Computed values

| Crystal | System | Theory | Remark | Result |
|---|---|---|---|---|
| clean Ge(111) 2×2 surface with Ge adatoms | reaction Sb(CH3)3(g) → Sb(CH3)2* + CH3* (dissociative adsorption; Sb(CH3)2 goes to the Ge adatom and CH3 to the Ge rest atom) at an adatom and the nearest rest atom (bare Ge and bare Ge), surface supercell of 1.66 nm² | r2SCAN+rVV10 | not checked against measurements | reactant adsorption energy (negative if bound) -0.83 eV; energy change on going from the separated reactants to the product -1.64 eV |
| H-covered AlN(0001̄) | reaction NH2(g) + H* → NH3(g) (abstraction by a radical) at a surface N atom, 0.75 ML H (per top-layer atom), cell area 1.00 nm² | RPBE//r2SCAN+rVV10 | not checked against measurements | E_ads before reaction (negative = bound) -0.18 eV; reaction energy from separated reactants to separated products -0.22 eV; energy change on going from infinitely separated reactants to surface-bound products, before any desorb -0.34 eV; energy cost of releasing the product molecule from the surface into the gas phase 0.12 eV |
| α-cristobalite SiO2(101) with 4.9 single silanols per nm² | reaction Sn-O-H* + SiH3(NiPr2) → Sn-O-SiH3* + HNiPr2 (next cycle's ligand exchange; following O-H* + SnCl4 → O-SnCl3* + HCl and then O-SnCl3* + H2O → O-SnCl2(OH)* + HCl and then O-SnCl2(OH)* + H2O → O-SnCl(OH)2* + HCl and then O-SnCl(OH)2* + H2O → O-Sn(OH)3* + HCl; the grafted Sn is bonded to one O and one OH of the surface), 1.63 nm² cell | r2SCAN+rVV10 | not checked against measurements; the starting surface has a lower form | E_ads before reaction (negative = bound) -0.82 eV; reaction energy ΔE at the best site sampled, with reactants and products at infinite separation -0.73 eV |
| InN(101̄0) surface without adsorbates | reaction GaCl3(g) → GaCl2* + Cl* (dissociative adsorption; GaCl2 goes to the N atom and Cl to the In atom) at two bonded surface atoms (bare In and bare N), surface supercell of 1.61 nm² | rev-vdW-DF2//r2SCAN+rVV10 | not checked against measurements | reactant adsorption energy (negative if bound) -3.13 eV; E_rxn at the most stable site found (product vs. separated reactants) -0.61 eV |
| a-Si₃N₄ (NH₂ areal density = 4.3 nm⁻², NH areal density = 4.3 nm⁻²) | etch step (*N)2Si(OH)2 + H2O(g) → (*N)Si(OH)3 + *NH (H2O breaking the Si-N back bond; once the site has reacted with 1 H2O), 1.16 nm² slab cell, reaction at the Si with starting bonds of 1.65 and 1.66 Å to O and 1.74 and 1.74 Å to N, of which the 1.74 Å one is cleaved | r2SCAN+rVV10 | not checked against measurements; one patch of a glass that a learned potential made; one site of one small amorphous model; the surface is metastable, as it has a lower form | E_ads of the reactant (negative if bound) -0.77 eV; reaction energy E_rxn of product formation at the best site located, referenced to infinitely separated reactants -1.45 eV |
| clean 2×2 adatom–rest-atom reconstructed Si(111) | etch step CF3I(g) → CF3 (on 1 Si) + I (on 1 Si) (CF3I breaking its C-I bond), cell area 1.54 nm² | RPBE//r2SCAN+rVV10 | not checked against measurements | reactant adsorption energy before reaction (negative means binding) -0.18 eV; energy change from the separated reactants to the product -2.41 eV |
| non-crystalline InGaZnO₄ with an adsorbate-free surface | reaction SiH(NMe2)3 → SiH(NMe2)2* + NMe2* (dissociative adsorption), simulation cell of area 1.16 nm² | RPBE//r2SCAN+rVV10 | not checked against measurements; includes a rearrangement of the surface; one patch of a glass that a learned potential made | E_ads before reaction (negative = bound) -0.45 eV |
| GaN (0001) slab carrying 0.75 Cl per top Ga | ligand transfer Cl* + Zn(C2H5)2 → C2H5* + ZnCl(C2H5), which hands C2H5 to a top Ga atom (originally bonded to 3 N and 2 Cl), cell area 1.05 nm² | rev-vdW-DF2//r2SCAN+rVV10 | not checked against measurements; the polar slab has an unscreened field | reactant adsorption energy before reaction (negative means binding) -0.22 eV; E(adsorbed products) − E(separated reactants) -0.41 eV |
| LaF3(0001) | ligand transfer F* + HfCl4 → Cl* + HfFCl3, which hands Cl to a top La atom (originally bonded to 9 F), 1.33 nm² cell | r2SCAN+rVV10 | not checked against measurements | reactant adsorption energy before reaction (negative means binding) -2.06 eV; reaction energy from the separated reactants to the separated products -0.35 eV; E(adsorbed products) − E(separated reactants) -2.16 eV; reaction energy of the product desorption step 1.81 eV |
| hydroxylated α-Al2O3(0001), with 15.3 bridging OH per nm² | reaction O-GaMe2* + H2O → O-GaMe(OH)* + CH4 (co-reactant's ligand exchange; following O-H* + GaMe3 → O-GaMe2* + CH4; the grafted Ga is bonded to one O and one OH of the surface), 1.37 nm² cell | rev-vdW-DF2//r2SCAN+rVV10 | not checked against measurements; includes a rearrangement of the surface | E_ads before reaction (negative = bound) -0.68 eV |
| hydroxylated rutile-phase SnO₂(110) bearing 4.7 terminal and 4.7 bridging OH groups per nm² | reaction O-InCl2* + H2O → O-InCl(OH)* + HCl (co-reactant's ligand exchange; following O-H* + InCl3 → O-InCl2* + HCl; the grafted In is bonded to one O and one OH of the surface), surface supercell of 1.29 nm² | HSE06-D3(BJ)//r2SCAN+rVV10 | not checked against measurements; sensitive to the slab's thickness | reactant adsorption energy (negative if bound) -0.91 eV; overall reaction energy at the best site found, separated reactants to separated products 0.57 eV; reaction energy excluding product desorption (separated reactants to adsorbed products) 0.20 eV |
| (100) surface of HfF₄ | ligand transfer F* + CCl4 → Cl* + CFCl3, which hands Cl to a top Hf atom (originally bonded to 6 F), cell area 1.52 nm² | RPBE//r2SCAN+rVV10 | not checked against measurements | reactant adsorption energy before reaction (negative means binding) 0.39 eV; reaction energy from the separated reactants to the separated products 0.14 eV; E(adsorbed products) − E(separated reactants) 1.28 eV; reaction energy of the product desorption step -1.14 eV |
| fluorinated bixbyite Y2O3(111), with 3.1 F per nm² | ligand transfer F* + SiCl2(CH3)2 → Cl* + SiFCl(CH3)2, which hands Cl to a top Y atom (originally bonded to 3 O and 3 F), 1.94 nm² cell | ωB97M-V//r2SCAN+rVV10 | not checked against measurements; the reagent may bind far more strongly at the surface's O | reactant adsorption energy before reaction (negative means binding) -0.81 eV |
| fluorinated w-ZnO(101̄0) (11.9 F/nm²) | ligand transfer F* + SiBr(CH3)3 → Br* + SiF(CH3)3, which hands Br to a top Zn atom (originally bonded to 4 F and 1 O), cell area 1.34 nm² | RPBE//r2SCAN+rVV10 | not checked against measurements; the surface is metastable, as it has a lower form | reactant adsorption energy before reaction (negative means binding) -0.18 eV; reaction energy from the separated reactants to the separated products -0.92 eV; E(adsorbed products) − E(separated reactants) 0.25 eV; reaction energy of the product desorption step -1.17 eV |
| 4H-SiC(0001):H (1 H per top Si) | etch step (*C)3Si• + CH3F(g) → (*C)3SiF + CH3(g) (the dangling bond taking F from CH3F), in-plane cell area of 0.98 nm² | HSE06-D3(BJ)//r2SCAN+rVV10 | not checked against measurements; on the hexagonally stacked one of this polytype's two terraces | E_ads of the reactant (negative if bound) -0.12 eV; reaction energy from separated reactants to separated products -1.68 eV; final-state energy relative to the separated reactants (products still adsorbed) -1.81 eV; energy required to desorb the volatile reaction product 0.13 eV |
| hydroxylated monoclinic HfO₂(1̄11) surface with terminal and bridging OH densities of 2.3 and 2.3 nm⁻², respectively | reaction O-H* + VO(OiPr)3 → O-VO(OiPr)2* + iPrOH (first ligand exchange), surface supercell of 1.31 nm² | HSE06-D3(BJ)//r2SCAN+rVV10 | not checked against measurements | reactant adsorption energy (negative if bound) -2.78 eV; reaction energy from separated reactants to separated products -2.63 eV; reaction energy excluding product desorption (separated reactants to adsorbed products) -2.26 eV |
| GaSb(110) surface without adsorbates | reaction PH3(g) → PH2* + H* (dissociative adsorption; PH2 goes to the Ga atom and H to the Sb atom) at two bonded surface atoms (bare Ga and bare Sb), surface supercell of 1.58 nm² | ωB97M-V//r2SCAN+rVV10 | not checked against measurements | reactant adsorption energy (negative if bound) -0.78 eV; energy change on going from the separated reactants to the product -0.05 eV; E_rxn at the most stable site found (product vs. separated reactants) -0.44 eV |
| bare rutile GeO2(110) | etch step *GeF + HF(g) → *GeF-F + H (on 1 O) (HF splitting its H-F bond; once the site has reacted with 1 HF), 1.07 nm² cell | RPBE//r2SCAN+rVV10 | not checked against measurements; sensitive to the slab's thickness | E_ads of the reactant (negative if bound) -0.25 eV |
| amorphous Si2N2O with 1.7 NH2, 3.4 OH and 3.4 NH per nm² | etch step (*O)SiF3 + HF(g) → *OH + SiF4(g) (HF breaking the last Si-O back bond, with a neighbouring group of the surface as the proton's relay; once the site has reacted with 2 HF; the site also has a dative bond to *NH2), at the Si that starts bonded to F at 1.64, F at 1.64, F at 1.67, N at 1.74 and O at 1.77 Å, whose 1.77 Å bond breaks, 1.18 nm² cell | RPBE//r2SCAN+rVV10 | not checked against measurements; one patch of a glass that a learned potential made; one site of one small amorphous model; the reference surface relaxed to a lower form; the surface is metastable, as it has a lower form | E_ads of the reactant (negative if bound) -0.29 eV; energy of the separated products relative to the separated reactants for the best site found -1.39 eV |
| (110) face of InAs with no preadsorbed species | etch step CH2F2(g) → CH2F (on 1 As) + F (on 1 In) (CH2F2 breaking its C-F bond), in-plane cell area of 1.57 nm² | rev-vdW-DF2//r2SCAN+rVV10 | not checked against measurements | E_ads of the reactant (negative if bound) -0.29 eV; E_rxn (product minus isolated reactants) -0.65 eV |
| (110)-oriented GaP with a clean surface | etch step *PH + HF(g) → F (on 1 Ga) + *PH-H (HF splitting its H-F bond; once the site has reacted with 1 HF), cell area 1.25 nm² | ωB97M-V//r2SCAN+rVV10 | not checked against measurements | reactant adsorption energy before reaction (negative means binding) -1.00 eV; energy change from the separated reactants to the product 0.03 eV |
| diamond(111):H, one H on each outermost C | etch step (*C)2CH2 + H(g) → (*C)CH3 + *C• (H• breaking the C-C back bond; once the site has reacted with 1 H2), cell area 0.88 nm² | rev-vdW-DF2//r2SCAN+rVV10 | not checked against measurements | reactant adsorption energy before reaction (negative means binding) -0.18 eV |